1. tetragonal zirconium rhodium copper silicide (ZrRhCuSi2) in I-4m2, Zn(Cu) center, 1 out of 5: PBEsol electronic density of states near the Fermi level (within about 0.4 eV) 0.414 states/eV per atom
2. δ-Pd2Al3, Sn(Pd) center, 1 out of 18: LDA electronic density of states near the Fermi level (within about 0.4 eV) 0.220 states/eV per atom